{"compound": "tetragonal MgHfZn", "space_group": "I4mm", "method": "PET-OMat-S (machine-learned potential)", "elastic constant C44 [GPa]": 59.43, "Poisson's ratio (Hill average)": 0.275, "longitudinal speed of sound in a polycrystal [km/s]": 3.990, "transverse speed of sound in a polycrystal [km/s]": 2.224, "elastic Debye temperature [K]": 275.0}
{"compound": "tetragonal ZrNb2Al2", "space_group": "P4/mbm", "method": "GGA-PBEsol", "volume [Å³/atom]": 17.7}
{"compound": "monoclinic SrRu2S4O2", "space_group": "C2", "system": "under biaxial strain of -1% in the (001) plane", "method": "r2SCAN+SOC", "volume [Å³/atom]": 18.8}
{"compound": "MgIrGa", "space_group": "I4mm", "system": "-1% biaxial strain in the (001) plane", "method": "vdW-DF3-opt2", "volume [Å³/atom]": 15.1}
{"compound": "hexagonal Hf4InB2P", "space_group": "P-6m2", "system": "using the Nb4InB2P cell parameters", "method": "r²SCAN", "density of states within about 0.2 eV of the Fermi level [states/eV per atom]": 0.437}
{"compound": "monoclinic SnSiGe2", "space_group": "C2/m", "method": "r²SCAN", "energy of formation [eV/atom]": 0.06}
{"compound": "cubic MgVFe4", "space_group": "F-43m", "system": "using the MgTiFe4 cell parameters", "method": "r²SCAN", "remark": "doubtful", "net moment [μB/atom]": 1.17}
{"compound": "In4Se5S", "space_group": "Pm", "method": "GGA-PBEsol", "bulk modulus [GPa]": 28}
{"compound": "hexagonal ScCu3", "space_group": "P63/mmc", "method": "r²SCAN", "volume [Å³/atom]": 14.2}
{"compound": "rhombohedral CuGePTe", "space_group": "R3m", "method": "GGA-PBEsol", "bulk modulus [GPa]": 68}
{"compound": "tetragonal Hf2Pb", "space_group": "I4/mcm", "method": "GGA-PBEsol", "density of states within about 0.2 eV of the Fermi level [states/eV per atom]": 0.386}
{"compound": "cubic FeSi", "space_group": "Pm-3m", "system": "external pressure of 3 GPa", "method": "AM05", "volume [Å³/atom]": 10.0}